Calculated properties

rhombohedral Fe2TlSnO6 [R3, rhombohedral], As at the Sn position (As_Sn), 1 in 4
functional: LDA
highest spin moment of any atom: 3.601 μ_B